MACE-MPA-0 (machine-learned potential) run on Cs2KCoH6 (Fm-3m) finished: lowest q = 0 optical phonon frequency ν_opt (minus sign if imaginary) = 71.02 1/cm
PBEsol run on GaBiS2 (P2/c, No. 13) finished: mass density = 6.419 g/cm3, mean distance to the closest neighbouring atom = 2.513 angstrom, cell length a = 8.423 angstrom, b = 3.537 angstrom, unit-cell edge length c = 6.125 angstrom, β angle of the conventional unit cell = 103.6 °